Calculated properties

PBEsol run on CdInSbSe (space group R3m), (11-20) surface, 9.0 Å film finished: electron affinity (EA) = 4.00 eV
optB88-vdW run on CI2Y2 (space group #164), 2D sheet, 1-layer finished: electron affinity (EA) = 4.85 eV
HSE06+D3 run on CaMgP2Se6 (space group #146), 2D sheet, 1-layer finished: electron affinity (EA) = 3.70 eV
HISS+SOC run on GaInTe3(100) slab (space group #5), 12.8 Å thick film finished: electron affinity (EA) = 4.36 eV
PBEsol run on CsHg2GaTe4 (space group I222), (001) surface, 14.1 Å film finished: electron affinity (EA) = 3.95 eV
HSE12s run on Sr6SeTe5 (space group C2/m), (010) surface, 20.8 Å film finished: electron affinity (EA) = 2.57 eV
r²SCAN+D4 run on In2STe2(100) slab (space group #44), 8.7 Å thick film finished: electron affinity (EA) = 3.95 eV
SG4 run on BrCl2LiMg(100) slab (space group #11), 12.5 Å thick film finished: electron affinity (EA) = 2.32 eV